At the r2SCAN level, Al3Ta on top of a-SiO2 (remark: a learned potential made the glass) shows an effective gate work function φ_m,eff of 3.89 eV, a separated-electrode WF of 4.23 eV and an unrelaxed work of separation of 0.546 J m⁻².